First-principles data

HSE06 on r²SCAN geometries predicts that an O atom (bonded to 3 In; 3.04 Å from the defect) at an O vacancy holding one H (charge +1; as H on metal; the missing O was bonded to 2 In and 1 Ga; nearest metals Ga at 1.9 Å, In at 2.1 Å, In at 2.7 Å, In at 3.5 Å and In at 3.6 Å) in amorphous form of InGaZnO₄ (remark: such values missed their lab check; a learned potential made the glass) has a NQCC C_Q for ¹⁷O of 5.96 MHz.